Computed values

When Al3Ge2PdZr3 (space group No. 189) is calculated with mBEEF, the density of states within about 0.2 eV of the Fermi level is 0.640 states/eV per atom.

When Al2CuPt (space group No. 139) is calculated with vdW-DF2, the density of states within about 0.2 eV of the Fermi level is 0.237 states/eV per atom and the mean Fermi velocity is 10.81 10⁵ m/s.

When L10 IrV (space group No. 123) (shear strain of +1.8% between the [110] and [001] directions) is calculated with TASK, the density of states within about 0.2 eV of the Fermi level is 1.014 states/eV per atom and the mean Fermi velocity is 4.638 10⁵ m/s.

We ran DFT (PBEsol) on Ag2AlCu (space group No. 47) and found that its density of states within about 0.2 eV of the Fermi level is 0.278 states/eV per atom, its mean Fermi velocity is 11.07 10⁵ m/s, its shear modulus (Hill average) is 31.71 GPa, its Young's modulus (Hill average) is 87.73 GPa, its Drude plasma energy (mean over directions) is 8.391 eV and its resistivity times mean free path, ρλ (mean over directions) is 8.450 10⁻¹⁶ Ω m².